Within LDA, NbV<sub>3</sub>O<sub>8</sub> [Cmmm] (+6.75% shear strain between [001] and [100]) is found to have a DOS within ~0.4 eV of E<sub>F</sub> of 0.518 states/eV per atom, a spin polarization P close to the Fermi level of 70.47 % and a largest on-site spin moment of 1.020 Bohr magnetons.